1. Ti2SiGe [C2/m]: DFT-PBE cell length a 8.446 angstrom, unit-cell edge length b 3.670 angstrom, lattice constant c 4.465 angstrom
2. CuAu-ordered InAlAs2 [P-4m2], under +2% of biaxial strain in the (001) plane: DFT-PBE cell length a 4.290 angstrom, lattice constant c 5.835 angstrom
3. WMo3C4 [P63/mmc], Cl substituting for C (next to 6 Mo), 1 in 16: DFT (r2SCAN) cell length a 5.888 angstrom, lattice constant c 5.745 angstrom, mean dopant-site bond length (CN = 6) 2.398 angstrom, ΔV/V (per-atom volumes) 2.635 %
4. Li2TaNbO6 [R3], Pb substituting for Li (site 1 of 2), 1 in 8: DFT-PBE cell length a 5.340 angstrom, lattice constant c 13.91 angstrom, mean dopant-site bond length (CN = 6) 2.528 angstrom, ΔV/V (per-atom volumes) 5.557 %
5. NbWS$_2$Se$_2$ [No. 156], tantalum incorporated on the tungsten sublattice ($\mathrm{Ta_{W}}$), 1 in 4: PBE+D3(BJ) cell length a 3.309 angstrom, lattice constant c 12.27 angstrom, mean dopant-site bond length (CN = 6) 2.516 angstrom, ΔV/V (per-atom volumes) 1.125 %
6. In$_2$SeS [No. 8]: PBE+D3(BJ) cell length a 16.54 angstrom, unit-cell edge length b 3.961 angstrom, lattice constant c 12.32 angstrom, calculated density 5.090 g/cm³, mean nearest-neighbor separation 2.578 angstrom, interaxial angle β in the conventional cell 124.3 degrees
7. CdZnTe2 [I-42d]: DFT-PBE cell length a 6.413 angstrom, lattice constant c 12.71 angstrom, calculated density 5.500 g/cm³, mean nearest-neighbor separation 2.728 angstrom, average distance between Zn and its 4 nearest neighbours 2.683 angstrom
8. sodium nitrate (NaNO$_3$) [No. 15], germanium incorporated on the nitrogen sublattice ($\mathrm{Ge_{N}}$), 1 in 6: DFT-PBEsol cell length a 9.021 angstrom, unit-cell edge length b 5.194 angstrom, lattice constant c 6.282 angstrom, mean dopant-site bond length (CN = 3) 1.697 angstrom, ΔV/V (per-atom volumes) 4.436 %
9. Ge$_4$Si$_3$C [No. 160], tin incorporated on the silicon sublattice ($\mathrm{Sn_{Si}}$) (site 1 of 3), 1 in 12: DFT-PBEsol cell length a 3.784 angstrom, lattice constant c 37.44 angstrom, mean dopant-site bond length (CN = 4) 2.521 angstrom, ΔV/V (per-atom volumes) 1.912 %
10. TaWC (tantalum tungsten carbide) [No. 156], oxygen incorporated on the carbon sublattice ($\mathrm{O_{C}}$), 1 in 9: DFT (r2SCAN) cell length a 3.095 angstrom, lattice constant c 4.743 angstrom, mean dopant-site bond length (CN = 6) 2.240 angstrom, ΔV/V (per-atom volumes) 0.261 %
11. SiGe [P3m1], Sb substituting for Ge (site 1 of 3), 1 in 12: DFT-PBEsol cell length a 3.953 angstrom, lattice constant c 9.597 angstrom, mean dopant-site bond length (CN = 4) 2.583 angstrom, ΔV/V (per-atom volumes) 1.737 %
12. ZrTi$_2$N$_3$ (zirconium titanium nitride) [No. 71], manganese incorporated on the titanium sublattice ($\mathrm{Mn_{Ti}}$), 10% Mn: DFT (r2SCAN) cell length a 3.092 angstrom, unit-cell edge length b 4.389 angstrom, lattice constant c 9.297 angstrom, mean dopant-site bond length (CN = 6) 2.232 angstrom, ΔV/V (per-atom volumes) 0.543 %
13. PTaC2, Mg substituting for P (4-fold site) in a sheet, 1 in 8: DFT-PBE cell length a 3.217 angstrom, vertical distance between the top and bottom atoms 9.276 angstrom, mean dopant-site bond length (CN = 4) 2.147 angstrom, relative change in area per atom 3.423 %
14. Sb$_4$S$_3$Te$_3$, chlorine incorporated on the sulfur sublattice ($\mathrm{Cl_{S}}$) (5-fold site) in a sheet, 1 in 6: DFT-PBE cell length a 4.235 angstrom, unit-cell edge length b 7.401 angstrom, vertical distance between the top and bottom atoms 7.245 angstrom, mean dopant-site bond length (CN = 5) 3.117 angstrom, relative change in area per atom 4.953 %
15. In$_4$TeSe$_2$S [No. 156]: PBE+D3(BJ) cell length a 4.068 angstrom, lattice constant c 16.92 angstrom
16. Sn$_2$S$_2$SeTe [No. 156]: PBE+D3(BJ) cell length a 3.800 angstrom, lattice constant c 12.04 angstrom